ordered BaInAs0.5P0.5 [Pmn21]; rMS-RPBEl (remark: doubtful: it includes the strain energy of another functional's geometry); mixing enthalpy with respect to Pnma BaInP and Pnma BaInAs 2.058 meV per atom